With transition-state theory on r2SCAN+rVV10, we obtain for V/Rh(100) (single adatom) (remark: this method missed its lab check on barriers; the program warned about an electronic state) a rate per path of hopping in the easiest direction (25 °C) of 0.0040 s⁻¹, a rate per path of hopping in the easiest direction (100 °C) of 4.3 s⁻¹, a rate per path of hopping in the easiest direction (250 °C) of 12000 s⁻¹ and a rate per path of hopping in the easiest direction (400 °C) of 990000 s⁻¹. Calculations on the reaction Ir(CH2CH)(C2H4)(acac)* → Ir(CH2CH)(acac)* + C2H4* on Ir(100) (acac: acetylacetonate) with harmonic transition-state theory on r2SCAN+rVV10//rev-vdW-DF2 (remark: the same calculation in rev-vdW-DF2 missed its lab check on barriers; DFT didn't follow the whole path) yield a log10 of the forward rate constant in s⁻¹ (200 °C) of 6.2, a log10 of the forward rate constant in s⁻¹ (300 °C) of 7.4, a log10 of the forward rate constant in s⁻¹ (400 °C) of 8.2 and a log10 of the backward rate constant in s⁻¹ (300 °C, per site at unit coverages) of 5.8. Calculations on an ordered monolayer of the phosphonic acid C12H11O3P (R-PO(OH)2 → RPO3H* + ½ H2, R = biphenyl-4-yl) on clean Al(111) (4.15 molecules per nm², 2 per cell) with r2SCAN+rVV10 on rev-vdW-DF2 geometries (remark: not checked against measurements; a thicker slab binds a little more weakly; a proton has passed between the heads, so the equation gives their average form) yield a reaction energy per molecule (from the uncoated surface and the gas, negative if favourable) of -3.13 eV. With LC-ωPBE-D3(BJ)/SMD//B3LYP-D4, we obtain for the silicon nitride wet-etch step in which aqueous F⁻ with NH4⁺ breaks the Si-N bond of the model cluster Si(NH2)F2-N(SiH3)2 (3 further explicit waters, etchant at 1 mol/L, its parts already together, associative path) (remark: this method missed its lab check; the vibrations don't confirm a saddle) a Gibbs energy of the first transition state relative to the separated reactants (Si-F forms, 25 °C) of 31.1 kJ/mol. Calculations on HfO2, tetragonal, S.G. P42/nmc, cation sites 12.5% Sc and 6.25% Mo (stress-free, one quasi-random Hf26Sc4Mo2O64 cell) with r2SCAN+rVV10 (remark: the tetragonal cell is distorted, and is tetragonal only on average) yield a density of 9.497 g/cm³ and an effective polar phonon frequency of 249 cm-1. Calculations on an O atom (bonded to 2 Ga and 2 Zn; 2.74 Å from the defect) at interstitial H (charge +1; as a hydroxyl; nearest metals Ga at 2.5 Å, Ga at 2.6 Å, Ga at 2.7 Å, Zn at 2.9 Å and Ga at 2.9 Å) in amorphous Ga-Zn oxide (Ga:Zn = 2:1) with DFT (r2SCAN) (remark: such values missed their lab check; a learned potential made the glass; includes a lasting rearrangement of the glass) yield a quadrupole coupling C_Q of ¹⁷O of -4.50 MHz and a field-gradient asymmetry η of 0.27. With LAK on r2SCAN geometries, we obtain for an In atom (bonded to 6 O; 2.99 Å from the defect) at interstitial H (charge -1; as a hydroxyl; nearest metals In at 2.5 Å, In at 2.5 Å, Zn at 2.5 Å, In at 2.8 Å and In at 3.0 Å) in amorphous In-Ga-Zn oxide (In:Ga:Zn = 4:1:1) (remark: such values missed their lab check, which had only other elements; a learned potential made the glass; metals trap two of the electrons, and in HSE06 such forms are almost never as stable as charge +1; includes a lasting rearrangement of the glass; the sign means little, as η is near 1) a quadrupole coupling C_Q of ¹¹⁵In of -110 MHz. Calculations on a C atom (in C11H24HfN3; bonded to 3 H and N; one of 6 alike) of reacted HfCp(NMe2)3 (turned into C11H24HfN3 (with H from the slab, on O)) on OH-terminated anatase TiO2(001) (4.7 terminal OH nm⁻²) (coverage 0.78 per nm²) with r2SCAN ΔSCF on r2SCAN+rVV10 geometries (remark: not checked against measurements; the real surface's full reconstruction is left out; other products may be lower) yield a core-level C 1s binding-energy shift (relative to C bonded to 3 H and N in gaseous HfCp(NMe2)3) of -0.17 eV and an initial-state part of the C 1s shift (relative to C bonded to 3 H and N in gaseous HfCp(NMe2)3) of 0.67 eV. With DFT (r2SCAN), we obtain for Mg+Zr co-substituted rocksalt AlN (cation-site fractions: 25% Mg, 25% Zr) (stress-free, one quasi-random Al24Mg12Zr12N48 cell) (remark: the same calculation in r2SCAN+rVV10 missed its lab check) an energy relative to the wurtzite phase of -39.9 meV per formula unit. With DD-PBE0 on HSE06 geometries, we obtain for the N(Si)–S(Si) complex in Si (charge 0, spin 1/2, about C3v symmetry, nucleus: Si with 4 Si at 2.35 to 2.36 Å, 3.84 Å from the atom with the most spin, mean of 3 alike) (remark: the cell is far too small for this state; sensitive to the k-mesh; the isotropic part lacks core polarization) an isotropic ²⁹Si hyperfine coupling a of -11.8 MHz and an axial ²⁹Si hyperfine coupling b (A∥ = a + 2b) of -0.45 MHz. Calculations on a W(Ge) center in Ge (at the measured lattice, charge -1, spin 1/2, about D2d symmetry, nucleus: Ge with 4 Ge at 2.45 Å, 6.18 Å from the atom with the most spin, mean of 8 alike) with hybrid DFT (HSE06) (remark: the isotropic part lacks core polarization) yield an isotropic ⁷³Ge hyperfine coupling a of 0.61 MHz and an axial ⁷³Ge hyperfine coupling b (A∥ = a + 2b) of 0.06 MHz. Calculations on layered hexagonal (held flat) Al0.75Sc0.25N with Si on 4.17% of the cation sites and C on 4.17% of the anion sites (stress-free, one quasi-random Al34Sc12Si2C2N46 cell) with HSE06 on r2SCAN+rVV10 geometries (remark: not checked against measurements) yield a highest filled level relative to the wurtzite phase's (aligned at the anions) of 0.92 eV and a lowest empty level relative to the wurtzite phase's (aligned at the anions) of -0.31 eV. Calculations on the aqueous cleavage of the Si-O bond of SiF3-OSi(OH)3 (a cluster model of SiO2) by OH⁻ (4 further explicit waters, etchant at 1 mol/L, a second alternative to the lowest path found, associative path) with LC-ωPBE-D3(BJ)/SMD//B3LYP-D4 (remark: this method missed its lab check) yield a Gibbs energy barrier at 25 °C (largest rise from the reactants or any minimum reached first) of 59.3 kJ/mol. Calculations on the gas-phase reaction TaF4(NMe2) → TaHF4 + MeN=CH2 with transition-state theory on r2SCAN-D4//PBE0-D3(BJ) (remark: not checked against measurements; the saddle lies below the separated products) yield a log10 of the high-pressure rate constant in s⁻¹ (400 °C) of -1.0. Calculations on the elementary step AlH2(CH3O)* → AlH(CH3O)* + H* on D0₂₃-type ZrAl3(110) with Al termination with optB88-vdW//rev-vdW-DF2 (remark: the same calculation in rev-vdW-DF2 missed its lab check) yield an activation barrier from the adsorbed reactant of 0.28 eV and an energy of the transition state relative to the gas-phase reactant of -2.20 eV. Calculations on the ligand transfer F* + CCl4 → Cl* + CFCl3, which hands Cl to a top Sc atom (originally bonded to 5 F) on ScF3(100) at its fivefold site (1.62 nm² cell) with rev-vdW-DF2//r2SCAN+rVV10 (remark: r2SCAN+rVV10 missed its lab check on barriers; the saddle may be that of another motion) yield an activation barrier (from the adsorbed state) of 0.76 eV, a transition-state energy (relative to the separated reactants) of 0.22 eV, a reverse barrier (from the adsorbed products) of 0.36 eV and an overall barrier (largest rise from any state to a later one, desorption included) of 0.76 eV. With ωB97X-D3(BJ), we obtain for an intermediate of the gas-phase ligand exchange Ru(CH3)Cp(CO)2 + GeH4 → RuHCp(CO)2 + GeH3CH3 (singlet, whose only reacting bonds are the old Ru-C and the new Ru-H) a Ge-C distance (bond that the reaction forms) of 2.56 Å and a Ge-C Mayer bond order (bond that the reaction forms) of 0.25. Calculations on polar orthorhombic (Pca21) ZrO2 with Mg on 3.12% of the cation sites and W on 3.12% of the cation sites (stress-free, one quasi-random Zr30MgWO64 cell, lowest unconstrained path found for polarization reversal in 32 formula units) with r2SCAN+rVV10 yield a volume per cation site (at the transition state) of 33.96 Å³ and a theoretical band gap (at the transition state) of 3.43 eV. With hybrid DFT (HSE06), we obtain for the Hf(Al)–Mg(Al) complex in corundum (Al2O3) (charge -1, spin 1/2, about C3 symmetry, nucleus: Al with 6 O at 1.86 to 1.99 Å, 3.73 Å from the atom with the most spin) a quadrupole coupling eQVzz/h of ²⁷Al of 2.70 MHz, a field-gradient asymmetry η of 0.00, a net spin on the atom (in its Voronoi cell) of 0.013 electrons, a net p spin on the atom (in its PAW sphere) of 0.001 electrons and a net d spin on the atom (in its PAW sphere) of 0.001 electrons. With DFT (r2SCAN), we obtain for InAs [F-43m, cubic] (in shear on (001) along [100], other stresses relaxed) (remark: past the peak, where the crystal may have given way) a distance between the In-As neighbours that the load stretches most (at 31.5% shear strain) of 2.714 Å. Calculations on a Zn atom (neighbours O at 1.89, 1.96 and 2.09 Å; H at 1.69 Å; nearest metal Zn at 2.71 Å; 1.69 Å from the defect) at an O vacancy holding one H (charge 0; as H on metal; the missing O was bonded to 1 Ga and 2 Zn; nearest metals Ga at 1.8 Å, Zn at 1.9 Å, Zn at 1.9 Å, Zn at 3.2 Å and Zn at 3.3 Å) in amorphous Ga-Zn oxide (Ga:Zn = 1:5) with LAK on r2SCAN geometries (remark: a learned potential made the glass; it may ionize in a larger cell; this form is never the stable one in HSE06) yield a net s spin on the atom (in its PAW sphere) of 0.002 electrons, a net p spin on the atom (in its PAW sphere) of 0.006 electrons and a net d spin on the atom (in its PAW sphere) of 0.009 electrons. With RPBE+D4, we obtain for sulfur diffusion in the Cu lattice (remark: the same calculation in r2SCAN missed its lab check) an energy of the substitutional S above the most stable state of S there of 0.00 eV and an energy of the pair of substitutional S and a vacancy on Cu sites above the most stable state of S there of 1.32 eV. With G0W0 from r2SCAN + r2SCAN relaxation energies, we obtain for a Si(Zn) center in cubic ZnS (remark: the host's gap may be too narrow; not converged with the cell's size; not checked against measurements) a transition level above valence band (+2/0) of 2.58 eV. With LAK on r2SCAN geometries, we obtain for an O atom (bonded to 3 Zn; 4.00 Å from the defect) at an O vacancy with two H 3.6 and 3.9 Å away (charge +2; as one H on metal and a hydroxyl; the missing O was bonded to 1 In and 3 Zn; the metals nearest to the vacant site are Zn at 1.7 Å, Zn at 2.2 Å, Zn at 2.2 Å, In at 2.5 Å and Zn at 3.0 Å) in amorphous 2:1:3 indium-gallium-zinc oxide (remark: such values missed their lab check; a learned potential made the glass) a quadrupole coupling C_Q of ¹⁷O of -1.97 MHz.